An atomically thin sheet of Hf2Sn2TeS3Se4 was studied in DFT (PBE), where its mean distance to the nearest neighbour equals 2.592 Å, its height between the outermost atoms equals 3.366 Å, its lattice constant a equals 7.518 Å, its lattice constant b equals 13.62 Å, its mean distance from S to its 3 nearest neighbours equals 2.675 Å and its mean distance from Te to its 3 nearest neighbours equals 2.909 Å.

Within PBE+D3(BJ), an atomically thin sheet of monoclinic In2Ga2SSe3 in No. 8 (2L) is found to have a mean distance to the nearest neighbour of 2.481 Å, a height between the outermost atoms of 13.33 Å and a mean spacing of the layers of 8.123 Å.

An atomically thin sheet of monoclinic SnGeBr2I2 in No. 10 (3L) was studied in rVV10, where its mean distance to the nearest neighbour equals 2.975 Å, its height between the outermost atoms equals 17.23 Å and its mean spacing of the layers equals 6.652 Å.

Within DFT (PBEsol), the (110) face of cubic palladium in No. 225 (6.8 Å thick layer) is found to have a mean distance to the nearest neighbour of 2.662 Å, a distance between the film's outermost nuclei of 5.302 Å and a shortest distance between two atoms of 2.651 Å.

Within DFT (PBEsol), the (11-20) surface of FePt in R-3m (4.0 Å film) is found to have a mean distance to the nearest neighbour of 2.516 Å, a distance between the film's outermost nuclei of 2.619 Å and a shortest distance between two atoms of 2.338 Å.

Within DFT (PBEsol), the (10-10) face of hexagonal vanadium monoselenide in No. 194 (6.3 Å thick layer) is found to have a mean distance to the nearest neighbour of 2.369 Å, a distance between the film's outermost nuclei of 5.176 Å and a shortest distance between two atoms of 2.239 Å.

Within DFT (PBEsol), the (110) face of cubic LaAu in No. 221 (21.0 Å thick layer) is found to have a mean distance to the nearest neighbour of 3.093 Å, a distance between the film's outermost nuclei of 18.63 Å and a shortest distance between two atoms of 3.043 Å.

The (001) face of orthorhombic PtSn4 in No. 68 (13.1 Å thick layer) was studied in DFT (PBE), where its mean distance to the nearest neighbour equals 2.735 Å, its distance between the film's outermost nuclei equals 11.82 Å and its shortest distance between two atoms equals 2.669 Å.

The (010) surface of orthorhombic MgSiN2 in Pna21 (16.2 Å film) was studied in DFT (PBEsol), where its mean distance to the nearest neighbour equals 1.806 Å, its distance between the film's outermost nuclei equals 14.94 Å and its shortest distance between two atoms equals 1.644 Å.

The (100) surface of ScInN2 in C2/m (14.5 Å film) was studied in DFT (PBEsol), where its mean distance to the nearest neighbour equals 2.198 Å, its distance between the film's outermost nuclei equals 12.87 Å and its shortest distance between two atoms equals 2.070 Å.

The (10-10) surface of NiAs-type MoN in P63/mmc (5.0 Å film) was studied in DFT-LDA, where its mean distance to the nearest neighbour equals 2.057 Å, its distance between the film's outermost nuclei equals 3.605 Å and its shortest distance between two atoms equals 2.057 Å.

A (110) slab of rhodium metal (roughly 13 Å in thickness, outermost Rh sites occupied by Ru) was studied in DFT (PBEsol), where its mean distance to the nearest neighbour equals 2.590 Å, its height between the outermost atoms equals 11.75 Å and its distance from a replaced site to the nearest atom of the rest of the film equals 2.548 Å.

The (11-20) face of trigonal Co2NiSi6 in No. 164 (7.5 Å thick layer) was studied in DFT (PBEsol), where its mean distance to the nearest neighbour equals 2.287 Å, its distance between the film's outermost nuclei equals 5.785 Å and its shortest distance between two atoms equals 2.256 Å.

Within DFT (PBEsol), the (100) face of orthorhombic Si9C in No. 44 (7.3 Å thick layer) is found to have a mean distance to the nearest neighbour of 2.138 Å, a distance between the film's outermost nuclei of 6.511 Å and a shortest distance between two atoms of 1.810 Å.

Within DFT (PBEsol), the (111) face of L12 FePd3 (4.4 Å thick layer) is found to have a mean distance to the nearest neighbour of 2.559 Å, a distance between the film's outermost nuclei of 2.240 Å and a shortest distance between two atoms of 2.559 Å.

The (100) face of orthorhombic Li2AgAlN2 in No. 31 (9.7 Å thick layer) was studied in DFT (PBE) (remark: doubtful: the cells may differ in a second way, such as a distortion that only some of them made, so their differences needn't come from the stated change), where its mean distance to the nearest neighbour equals 1.946 Å, its distance between the film's outermost nuclei equals 9.800 Å and its shortest distance between two atoms equals 1.818 Å.

The (110) face of cubic NbCoPb in No. 216 (6.3 Å thick layer) was studied in DFT (PBEsol), where its mean distance to the nearest neighbour equals 2.507 Å, its distance between the film's outermost nuclei equals 4.811 Å and its shortest distance between two atoms equals 2.380 Å.

The (100) face of orthorhombic GeC3 in No. 44 (4.2 Å thick layer) was studied in DFT (PBEsol), where its mean distance to the nearest neighbour equals 1.564 Å, its distance between the film's outermost nuclei equals 3.166 Å and its shortest distance between two atoms equals 1.357 Å.

Within DFT (PBE), the (110) face of chalcopyrite copper indium sulfide (7.9 Å thick layer) is found to have a mean distance to the nearest neighbour of 2.317 Å, a distance between the film's outermost nuclei of 6.309 Å and a shortest distance between two atoms of 2.214 Å.

Within DFT (PBE), the (001) face of monoclinic SrLaI4 in No. 15 (12.4 Å thick layer) is found to have a mean distance to the nearest neighbour of 3.279 Å, a distance between the film's outermost nuclei of 11.20 Å and a shortest distance between two atoms of 3.164 Å.

Within DFT (PBE), the (010) face of orthorhombic ordered Mg0.25Zn0.75O in No. 38 (7.9 Å thick layer) is found to have a mean distance to the nearest neighbour of 1.909 Å, a distance between the film's outermost nuclei of 6.956 Å and a shortest distance between two atoms of 1.860 Å.

The (001) face of tetragonal indium bismuthide in No. 129 (9.7 Å thick layer) was studied in DFT (PBEsol), where its mean distance to the nearest neighbour equals 3.051 Å, its distance between the film's outermost nuclei equals 8.506 Å and its shortest distance between two atoms equals 3.029 Å.

Within DFT (PBEsol), the (11-20) face of trigonal copper indium oxide in No. 156 (3.4 Å thick layer) is found to have a mean distance to the nearest neighbour of 1.946 Å, a distance between the film's outermost nuclei of 2.223 Å and a shortest distance between two atoms of 1.868 Å.

The (11-20) surface of CoNi2Si6 in P-3m1 (5.7 Å film) was studied in DFT (PBE), where its mean distance to the nearest neighbour equals 2.319 Å, its distance between the film's outermost nuclei equals 4.021 Å and its shortest distance between two atoms equals 2.300 Å.